180° ferroelectric domain wall parallel to (010) in the polar orthorhombic (Pca2_1) phase of Hf0.944Y0.028Nb0.028O2, with the tetragonal pattern kept and the polar layers in register, one random arrangement of 216 sites by r2SCAN+rVV10 (remark: not checked against measurements) => domain wall energy density 454 mJ/m²
180° ferroelectric domain wall parallel to (100) in the polar orthorhombic (Pca2_1) phase of HfO2, with the tetragonal pattern kept and the polar layers shifted by half a cell, strained across the polar axis by 0% along a and -3% along b by r2SCAN+rVV10 (remark: not checked against measurements; the functionals may have ended in unlike forms of the wall) => domain wall energy density 577.4 mJ/m²